Crystal & Symmetry & Case & Method & Remark & Result \\
\hline
rhombohedral Sc4Ru2PdGa (11-20) & R-3m & film 11.4 angstroms in thickness & HSEsol & - & calculated band gap 0.00 eV \\
Sr2Cu2CoO2S2 & I4/mmm & (100) surface, 7.6 Å film & PBEsol & - & density of states within about 0.2 eV of the Fermi level 0.422 states/eV per atom; spin polarisation near the Fermi level -78.16 %; largest spin moment on one atom 2.101 μB \\
rhombohedral Sc4InAl3N8 & R3m & - & PBEsol & - & formation energy -1.44 eV/atom \\
orthorhombic Ta2InSe2S2 (100) & Imm2 & film 8.5 angstroms in thickness & r2SCAN & - & work function 4.14 eV \\
trigonal W3VS4Se4 & P3m1 & point defect Se_S^{×} (site 3 of 4), 36-atom supercell & r2SCAN+D3(BJ)-ATM & - & density of states within about 0.4 eV of the Fermi level 0.105 states/eV per atom; spin polarisation near the Fermi level -40.61 %; net spin moment of the cell 2.845 μB; largest spin moment on one atom 0.969 μB \\
LuScC3N6 & R3 & - & TASK & - & hole mass (harmonic mean over directions) 1.180 m_e \\
monoclinic molybdenum monoboride (MoB) & C2/c & point defect Mg_Mo, 1-in-14 replacement & AM05 & doubtful: it includes the strain energy of another functional's geometry & substitution energy 1.42 eV \\
hexagonal Y3PtAl3Si2 & P-62m & - & r2SCAN & - & bulk modulus 106 GPa \\
monoclinic CdZn3O4 & Pm & point defect Ag_Cd (site 2 of 2), 1-in-4 replacement & r2SCAN & - & lattice constant a 5.748 Å; lattice constant b 3.282 Å; lattice constant c 10.82 Å; mean distance from the doped site to its 4 nearest neighbours 2.211 Å; change in volume per atom -0.442 % \\
tetragonal Ba5Pb3O8 & I4mm & - & PBEsol+D3 & doubtful & mean electron effective mass 2.69 m_e \\
rhombohedral strontium zincate (SrZnO2) & R-3m & point defect P_O, 1-in-14 replacement & r2SCAN & - & lattice constant a 3.849 Å; lattice constant c 18.31 Å; mean distance from the doped site to its nearest neighbour 2.083 Å; change in volume per atom 3.628 % \\
trigonal HfTaGaC & P-3m1 & - & PBEsol & - & density of states within about 0.2 eV of the Fermi level 0.279 states/eV per atom; shear modulus (Hill average) 119.8 GPa; Young's modulus (Hill average) 293.0 GPa; elastic constant C11 336.8 GPa; elastic constant C12 91.48 GPa; elastic constant C13 109.0 GPa \\
orthorhombic SrHN (001) & Cmcm & film 8.1 angstroms in thickness & HSE06 & - & calculated smallest direct gap 2.264 eV \\
tetragonal Ba4TiSn3S12 & I4mm & - & HSE06 & - & calculated band gap 0.00 eV \\
monoclinic Ni3PdPt4Sn4 & Cm & - & r2SCAN & - & density 12.93 g/cm³; mean distance to the nearest neighbour 2.589 Å; lattice constant a 8.060 Å; lattice constant b 7.746 Å; lattice constant c 7.045 Å; β of the conventional cell 116.1 ° \\
monoclinic Fe2Pt2Ni5 (001) & C2/m & film 6.2 angstroms in thickness & r2SCAN & - & work function 5.04 eV \\
hexagonal BaAgP (11-20) & P6_3/mmc & film 8.9 angstroms in thickness & r2SCAN & - & surface energy 0.80 J/m2 \\
tetragonal UNiSb2 (100) & P4/nmm & film 8.6 angstroms in thickness & PBEsol & - & mean distance to the nearest neighbour 2.695 Å; distance between the film's outermost nuclei 7.006 Å; shortest distance between two atoms 2.507 Å \\
rhombohedral Ti7C3N4 & R-3m & point defect Zr_Ti (site 2 of 4), x_Zr = 14.3% & PBEsol & - & density of states within about 0.4 eV of the Fermi level 0.317 states/eV per atom \\
TaPtSe3Te & Cm & - & r2SCAN+SOC & doubtful: it includes the strain energy of another functional's geometry & formation energy -0.52 eV/atom \\
orthorhombic copper indium disulfide (CuInS2) & Pnma & (100) surface, film 12.8 angstroms in thickness & r2SCAN & - & surface energy 0.38 J/m2 \\
CsCl-type RhIn & - & point defect Cd_Rh, 1-in-16 replacement & vdW-DF & - & density of states within about 0.4 eV of the Fermi level 0.535 states/eV per atom \\
Ga2BiSb & P-4m2 & - & PBEsol & - & energy of mixing from GaSb and GaBi in the F-43m structure 7.002 meV/atom \\
orthorhombic CuPSe & Pnma & - & r2SCAN-L & doubtful: it includes the strain energy of another functional's geometry & formation energy -0.15 eV/atom \\
monoclinic Si3GeS4 & Cm & - & rVV10 & - & volume 23.0 Å³/atom \\
monoclinic UPb2TeO8 & P2_1/c & point defect V_O^{×} (site 3 of 4), 24-atom supercell & B3PW91 & doubtful & calculated widest gap near the Fermi level 1.265 eV \\
Ca4PbTe5 & I4/mmm & (100) surface, 9.0 Å film & HSE06 & - & mean distance to the nearest neighbour 3.067 Å; distance between the film's outermost nuclei 7.296 Å; shortest distance between two atoms 3.028 Å \\
tetragonal Ba2Au5Ge3 & P-4m2 & point defect V_Au^{×} (site 4 of 4), 30-atom supercell, referenced to the pure elements & PBEsol & - & formation energy 0.73 eV \\
tetragonal SrPdGe3 & I4mm & point defect V_Sr^{×}, 25-atom supercell & r2SCAN & - & density of states within about 0.4 eV of the Fermi level 0.364 states/eV per atom \\
tetragonal BaMg4Ge3 & P4/mmm & point defect Ge_i^{×}, 32-atom supercell & r2SCAN & - & largest shift of a host atom 0.095 Å \\
Ta4W3Ru & Pmmm & neutral W vacancy (site 2 of 2), 32-atom cell, from the pure elements & r2SCAN+rVV10 & - & formation energy 3.17 eV \\
cubic Rb2ReCl6 (111) & Fm-3m & film 11.5 angstroms in thickness & MACE-MPA-0+D3(BJ) (machine-learned potential) & not the ground state & surface energy 0.19 J/m2 \\